Simulation summary

Task: estimate the r²SCAN with HSE06's shift result for a-Ta0.52Sc0.26Hf0.17Si0.05O2.13 (remark: a learned potential made the glass).
Answer: calculated band gap energy by the Tauc method 4.84 eV and index of refraction (n) for 633 nm light 2.094

Task: estimate the r²SCAN with HSE06's shift result for a-Hf0.78Al0.12Si0.1O1.94 (remark: a learned potential made the glass).
Answer: calculated band gap energy by the Tauc method 5.61 eV and index of refraction (n) for 633 nm light 2.016

Q: What does r²SCAN with HSE06's shift give for a-Si0.39Bi0.38La0.23O1.7 (remark: a learned potential made the glass)?
A: The calculated band gap energy by the Tauc method is 3.96 eV and the index of refraction (n) for 633 nm light is 1.997.

Q: What does r²SCAN with HSE06's shift give for a-Zn0.66Si0.17W0.11Sn0.06O1.45 (remark: a learned potential made the glass)?
A: The calculated band gap energy by the Tauc method is 3.87 eV and the index of refraction (n) for 633 nm light is 1.906.

Task: estimate the r²SCAN with HSE06's shift result for a-Hf0.93Ti0.07Ox (remark: a learned potential made the glass).
Answer: calculated band gap energy by the Tauc method 4.57 eV and index of refraction (n) for 633 nm light 2.109

Task: estimate the r²SCAN with HSE06's shift result for a-Si0.66Na0.34O1.49 (remark: a learned potential made the glass).
Answer: calculated band gap energy by the Tauc method 5.86 eV and index of refraction (n) for 633 nm light 1.487

Q: What does r²SCAN with HSE06's shift give for amorphous silicon boron oxynitride (B/(Si+B) = 0.17, N/(N+O) = 0.83) (remark: a learned potential made the glass)?
A: The calculated band gap energy by the Tauc method is 4.65 eV and the index of refraction (n) for 633 nm light is 1.935.

Task: estimate the r²SCAN with HSE06's shift result for a-Al0.62Ca0.38O1.31 (remark: a learned potential made the glass).
Answer: calculated band gap energy by the Tauc method 5.35 eV and index of refraction (n) for 633 nm light 1.692

Q: What does r²SCAN with HSE06's shift give for a-Zn0.5Si0.3W0.2O1.7 (remark: a learned potential made the glass)?
A: The calculated band gap energy by the Tauc method is 4.43 eV and the index of refraction (n) for 633 nm light is 1.779.

Q: What does r²SCAN with HSE06's shift give for a-Se-As-Ge (30 at.% As and 30 at.% Ge, balance Se) (remark: a learned potential made the glass; this method failed a lab check: Tauc gap, between like materials)?
A: The calculated band gap energy by the Tauc method is 1.10 eV.

Task: estimate the r²SCAN with HSE06's shift result for a-Ge0.2Si0.22Te0.58 (remark: a learned potential made the glass; this method failed a lab check: Tauc gap, between like materials).
Answer: calculated band gap energy by the Tauc method 0.788 eV

Q: What does r²SCAN with HSE06's shift give for a-Al0.69Ge0.2Zr0.11O1.66 (remark: a learned potential made the glass)?
A: The calculated band gap energy by the Tauc method is 5.49 eV and the index of refraction (n) for 633 nm light is 1.771.

Task: estimate the r²SCAN with HSE06's shift result for a-Si0.39As0.15Se0.46 (remark: a learned potential made the glass; this method failed a lab check: Tauc gap, between like materials).
Answer: calculated band gap energy by the Tauc method 1.96 eV

Q: What does r²SCAN with HSE06's shift give for amorphous Hf71Al21Zr8 oxide (remark: a learned potential made the glass)?
A: The calculated band gap energy by the Tauc method is 5.39 eV and the index of refraction (n) for 633 nm light is 2.031.

Q: What does r²SCAN with HSE06's shift give for a-Sn0.07As0.07Se0.86 (remark: a learned potential made the glass; this method failed a lab check: Tauc gap, between like materials)?
A: The calculated band gap energy by the Tauc method is 1.38 eV.

Q: What does r²SCAN with HSE06's shift give for a-Al0.54Mg0.23Si0.23O1.5 (remark: a learned potential made the glass)?
A: The calculated band gap energy by the Tauc method is 5.67 eV and the index of refraction (n) for 633 nm light is 1.627.

Q: What does r²SCAN with HSE06's shift give for amorphous In53Al30Ga11Si6 oxide (remark: a learned potential made the glass)?
A: The calculated band gap energy by the Tauc method is 2.93 eV and the index of refraction (n) for 633 nm light is 1.924.

Task: estimate the r²SCAN with HSE06's shift result for amorphous La89Ti11 oxide (remark: a learned potential made the glass).
Answer: calculated band gap energy by the Tauc method 4.61 eV and index of refraction (n) for 633 nm light 2.092

Task: estimate the r²SCAN with HSE06's shift result for a-Zr0.95Ta0.05O2.02 (remark: a learned potential made the glass).
Answer: calculated band gap energy by the Tauc method 5.02 eV and index of refraction (n) for 633 nm light 2.218

Task: estimate the r²SCAN with HSE06's shift result for amorphous Ta67Ti25Sr8 oxide (remark: a learned potential made the glass).
Answer: calculated band gap energy by the Tauc method 4.41 eV and index of refraction (n) for 633 nm light 2.129

Q: What does r²SCAN with HSE06's shift give for a-Zr0.86Al0.14O1.93 (remark: a learned potential made the glass)?
A: The calculated band gap energy by the Tauc method is 5.15 eV and the index of refraction (n) for 633 nm light is 2.138.

Task: estimate the r²SCAN with HSE06's shift result for amorphous Al89Si11 oxide (remark: a learned potential made the glass).
Answer: calculated band gap energy by the Tauc method 5.72 eV and index of refraction (n) for 633 nm light 1.646

Q: What does r²SCAN with HSE06's shift give for amorphous Si59B41 oxynitride with 11% N (remark: a learned potential made the glass)?
A: The calculated band gap energy by the Tauc method is 6.51 eV and the index of refraction (n) for 633 nm light is 1.510.

Task: estimate the r²SCAN with HSE06's shift result for a-Hf0.37Al0.33Si0.3O1.84 (remark: a learned potential made the glass).
Answer: calculated band gap energy by the Tauc method 5.94 eV and index of refraction (n) for 633 nm light 1.756